Computed values

At the r2SCAN+U+rVV10 level, triclinic Fe<sub>2</sub>(SO<sub>4</sub>)<sub>2</sub>(OH)<sub>2</sub>·7H<sub>2</sub>O [P1, #1] shows a largest atomic moment of 4.06 μB, a magnetisation of 0.00 T and a lead of parallel spins over the best other order of -60 meV per magnetic atom. According to r2SCAN+U, tetragonal BiCu<sub>2</sub>F<sub>8</sub>Na [I422, #97] has a largest atomic moment of 0.79 μB, a magnetisation of 0.00 T and a lead of parallel spins over the best other order of -1 meV per magnetic atom. According to r2SCAN meta-GGA, rhombohedral Gd<sub>2</sub>O<sub>5</sub>Sr<sub>2</sub> [R-3m, #166] has a largest atomic moment of 6.83 μB, a magnetisation of 0.00 T and a lead of parallel spins over the best other order of -4 meV per magnetic atom. According to r2SCAN meta-GGA, monoclinic CaO<sub>6</sub>RuScSr [P2<sub>1</sub>, #4] has a largest atomic moment of 1.54 μB, a magnetisation of 0.00 T and a lead of parallel spins over the best other order of -47 meV per magnetic atom. According to r2SCAN meta-GGA, tetragonal KNiO<sub>2</sub> [I-42d, #122] has a largest atomic moment of 1.66 μB, a magnetisation of 0.00 T and a lead of parallel spins over the best other order of -186.7 meV per magnetic atom. At the r2SCAN+U level, triclinic Ni<sub>3</sub>O<sub>5</sub>Zr [P-1, #2] shows a largest atomic moment of 1.68 μB, a magnetisation of 0.00 T and a lead of parallel spins over the best other order of -97 meV per magnetic atom. According to r2SCAN+U, Na3Cu3O4 [C2/m] has a largest atomic moment of 0.62 μB, a magnetisation of 0.00 T and a lead of parallel spins over the best other order of -6.6 meV per magnetic atom. According to r2SCAN+U, triclinic CuMoO<sub>6</sub>Ti<sub>2</sub> [P-1, #2] has a largest atomic moment of 1.67 μB and a magnetisation of 0.00 T.